Simulation summary

| Formula | Symmetry | Theory | Plasma frequency [eV] | Root-mean-square Fermi velocity [×10⁵ m/s] | Figure of merit ρ$_{0λ}$ [×10⁻¹⁶ Ω m²] | Minimum unscreened plasma frequency [eV] | Highest plasma frequency ω$_{p}$ in any direction [eV] | Resistivity × MFP along the best axis [×10⁻¹⁶ Ω m²] |
|---|---|---|---|---|---|---|---|---|
| GdMgPt intermetallic | P-62m, hexagonal | r2SCAN | 3.13 | 3.64 | 20.4 | 2.52 | 4.10 | 12.3 |